Computed values

## a single Mg adatom at an A step (with a square microfacet) of Hf(0001)
transition-state theory on RPBE with PBEsol's prefactor results
remark: the same calculation in r2SCAN+rVV10 missed its lab check on barriers; the slab's magnetism may be an artefact
rate per path of hopping on the terrace (25 °C): 9.6e+10 s⁻¹

## single Rh adatom at an A-type step on Rh(111) with Zn in every other edge site
transition-state theory on PBEsol results
remark: the same calculation in r2SCAN+rVV10 missed its lab check on barriers; the added element's arrangement is assumed; the prefactor is assumed, and may be tenfold off
rate per path of hopping on the terrace (25 °C): 1.4e+10 s⁻¹
rate per path of hopping on the terrace (100 °C): 4.7e+10 s⁻¹
rate per path of hopping on the terrace (250 °C): 1.8e+11 s⁻¹

## adsorbed Ru monomer at a type-B step (triangular microfacet) on Au(111)
transition-state theory on PBEsol with r2SCAN+rVV10's prefactor results
remark: the same calculation in r2SCAN+rVV10 missed its lab check on barriers; the adatom is metastable, as it's lower once it enters or rearranges the surface; only a scale, as the barrier is under 3 kT
rate per path of hopping on the terrace (250 °C): 1.8e+11 s⁻¹
rate per path of hopping on the terrace (400 °C): 3.1e+11 s⁻¹

## a single Zr adatom at a B step (with a triangular microfacet) of Pd(111)
transition-state theory on PBEsol results
remark: the same calculation in r2SCAN+rVV10 missed its lab check on barriers; the adatom is metastable, as it's lower once it enters or rearranges the surface; the program warned about an electronic state; only a scale, as the barrier is under 3 kT
rate per path of hopping on the terrace (250 °C): 2.2e+11 s⁻¹
rate per path of hopping on the terrace (400 °C): 3.9e+11 s⁻¹

## single Cr adatom at a close-packed step of Al(100)
transition-state theory on RPBE with r2SCAN+rVV10's prefactor results
remark: the same calculation in r2SCAN+rVV10 missed its lab check on barriers
rate per path of hopping on the terrace (25 °C): 150 s⁻¹
rate per path of hopping on the terrace (100 °C): 19000 s⁻¹
rate per path of hopping on the terrace (250 °C): 4.7e+06 s⁻¹
rate per path of hopping on the terrace (400 °C): 1e+08 s⁻¹